{"compound": "(010)-oriented Sn5S6 surface", "space_group": "C2/m", "system": "11.2 Å film", "method": "SOGGA", "ionization potential [eV]": 4.86}
{"compound": "RbAgO2", "space_group": "Cmcm", "system": "(100) surface, 9.3 Å film", "method": "r2SCAN+rVV10", "ionization potential [eV]": 3.85}
{"compound": "MgCN2", "space_group": "Pnma", "system": "(010) surface, 4.9 Å film", "method": "HISS", "ionization potential [eV]": 6.32}
{"compound": "(010)-oriented TiSi2C3 surface", "space_group": "Imm2", "system": "9.6 Å film", "method": "HSE03", "ionization potential [eV]": 5.93}
{"compound": "HfSn2S4Se2", "space_group": "C2/m", "system": "sheet, 1 layer", "method": "HSE12s", "ionization potential [eV]": 6.71}
{"compound": "Zr6PS9Te2", "system": "sheet, close pair", "method": "HSE06", "ionization potential [eV]": 6.23}
{"compound": "SbSeCl", "space_group": "R-3m", "system": "sheet, 2 layers", "method": "rVV10", "ionization potential [eV]": 6.00}
{"compound": "SnPtO4", "system": "sheet", "method": "r2SCAN", "ionization potential [eV]": 7.69}